The etch step (*O)3SiF + Cl2(g) → (*O)2SiClF + *OCl (Cl2 breaking the Si-O back bond) on amorphous SiO₂ with a surface OH density of 4.1 nm⁻² (central Si with r(Si–F) = 1.59 Å and r(Si–O) = 1.60, 1.63, 1.63 Å before reaction, scissile bond 1.63 Å, A_cell = 1.45 nm²) was studied in HSE06-D3(BJ)//r2SCAN+rVV10 with a CCSD(T) cluster correction (remark: not checked against measurements; one patch of a glass that a learned potential made; one site of one small amorphous model; the reference surface relaxed to a lower form; the surface is metastable, as it has a lower form), where its energy of adsorption before reaction (negative = favourable) equals -0.42 eV and its relative energy of the product (separated reactants = 0) equals 0.50 eV.